Compound  Symmetry  System  Functional  Result
Al3P2As  P3m1  -1.2% biaxial strain in the (0001) plane  PET-OMAD-S (machine-learned potential)  energy relative to the unstrained cell 3.270 meV/atom; mean in-plane stress, positive in tension -2.080 GPa
rhombohedral Al2AsSb  #160  -1% [11-20] uniaxial strain  DFT (PBEsol)  energy relative to the unstrained cell 0.740 meV/atom; uniaxial stress, positive in tension -0.893 GPa
trigonal Mo2SeTe3  #156  biaxially strained by -1.5% in the (0001) plane  PET-OMAD-S+D3(BJ) (machine-learned potential)  energy relative to the unstrained cell 5.770 meV/atom; mean in-plane stress, positive in tension -2.868 GPa
tetragonal YAgTe2  #113  +2% [110] uniaxial strain  MACE-MPA-0 (machine-learned potential)  energy relative to the unstrained cell 2.160 meV/atom; uniaxial stress, positive in tension 1.134 GPa